Cd4MgO5 (space group I-4, no. 82) / r2SCAN / directionally averaged hole effective mass (harmonic mean): 0.482 m_e
RbK2TlBr4 (space group P2/m) / r2SCAN (remark: doubtful) / directionally averaged hole effective mass (harmonic mean): 1.733 m_e
Zn4SeTe3 (space group Amm2, no. 38) / PBEsol / directionally averaged hole effective mass (harmonic mean): 0.186 m_e / polycrystalline shear modulus in the Voigt-Reuss-Hill approximation: 24.94 GPa / Young's modulus (Voigt–Reuss–Hill average): 64.70 GPa / Hill-averaged Poisson ratio: 0.297 / aggregate compressional wave velocity VP: 3.903 km s⁻¹
HgCN2 (space group R-3m) / LDA / directionally averaged hole effective mass (harmonic mean): 0.639 m_e / polycrystalline shear modulus in the Voigt-Reuss-Hill approximation: 16.84 GPa / Young's modulus (Voigt–Reuss–Hill average): 47.87 GPa / elastic constant C11: 111.4 GPa / elastic constant C12: 78.16 GPa
KCs2Cl3 (space group P-3m1, no. 164) / LDA (remark: doubtful) / directionally averaged hole effective mass (harmonic mean): 1.465 m_e
Rb2NaNbO4 (space group I-42m) / TM (remark: doubtful) / directionally averaged hole effective mass (harmonic mean): 2.959 m_e
TiGeO4 (space group I-4m2, no. 119) / r2SCAN / directionally averaged hole effective mass (harmonic mean): 1.936 m_e
MgLi2GeS2Se2 (space group C2, no. 5) / r2SCAN (remark: doubtful) / directionally averaged hole effective mass (harmonic mean): 1.508 m_e
AlIn3P3Sb (space group R3m, no. 160) / revTPSS / directionally averaged hole effective mass (harmonic mean): 0.168 m_e
Al4P2AsSb (space group P-42m) / TASK / directionally averaged hole effective mass (harmonic mean): 0.315 m_e
Ir4SO3Cl4 (space group P3m1, no. 156) / LDA (remark: doubtful: it relaxed to a cell whose proportions differ from the given one's by over 8%) / directionally averaged hole effective mass (harmonic mean): 1.309 m_e / excess enthalpy over a mechanical mixture of P3m1 IrSCl and P3m1 IrOCl: 17.30 meV per atom
GaBr2I (space group C2/m, no. 12) / r2SCAN+D3(BJ) (remark: doubtful) / directionally averaged hole effective mass (harmonic mean): 8.882 m_e
CaBa3H4N4 (space group I4mm, no. 107) / r2SCAN (remark: doubtful) / directionally averaged hole effective mass (harmonic mean): 0.911 m_e
AuCu3I4 (space group P-43m, no. 215) / N12 / directionally averaged hole effective mass (harmonic mean): 0.361 m_e / polycrystalline shear modulus in the Voigt-Reuss-Hill approximation: 12.93 GPa / Young's modulus (Voigt–Reuss–Hill average): 34.90 GPa / maximum phonon frequency at Γ (simulation cell): 129.4 1/cm / excess enthalpy over a mechanical mixture of F-43m CuI and F-43m AuI: 6.538 meV per atom / Hill-averaged Poisson ratio: 0.350
YKTe2 (space group P-3m1, no. 164) / PBEsol / directionally averaged hole effective mass (harmonic mean): 0.311 m_e / polycrystalline shear modulus in the Voigt-Reuss-Hill approximation: 17.30 GPa / Young's modulus (Voigt–Reuss–Hill average): 43.48 GPa / elastic constant C11: 53.86 GPa / elastic constant C12: 20.15 GPa
CaOF (space group C2/m, no. 12) / r2SCAN (remark: doubtful) / directionally averaged hole effective mass (harmonic mean): 7.571 m_e